Task: estimate the r²SCAN result for the orthorhombic CoPt(021) surface (Cmcm).
Answer: surface energy 1.9 J/m2

Q: What does HSE06 (on a learned potential's structures, which DFT didn't relax again where its forces were small, with any size correction from that potential's own relaxations, and in HSE06's lattice) give for zircon-type ScVO4 (I41/amd) (ion: H, by: interstitial, directions: 1)?
A: The migration barrier for interstitial H along the easiest path, by HSE06 is 0.34 eV.

Q: What does r²SCAN give for LiNO3 (R-3c)?
A: The electronic permittivity by r2SCAN is 2.56.

Task: estimate the r²SCAN result for orthorhombic cadmium silicon arsenide (Pca21).
Answer: net moment 0.0 μB/atom

Task: estimate the r2SCAN+rVV10 result for Hg3W8Se16 (P-3m1).
Answer: volume 23 Å³/atom

Q: What does r²SCAN give for a neutral vacancy on the Os sublattice (V_Os) in tetragonal Er8Os5Cu3 (P4/mmm) (remark: 4f moments left out)?
A: The change of the net moment by a vacancy is 0.00 μB.

Q: What does r2SCAN+rVV10 give for monoclinic BC35N2 (Cm)?
A: The density is 2.27 g/cm³, the energy above competing phases is 29 meV/atom, the cohesive energy is 7.56 eV/atom and the states at Fermi level is 0.03 per eV per atom.

Q: What does r²SCAN give for tetragonal PdAu (I41/amd)?
A: The volume is 16 Å³/atom.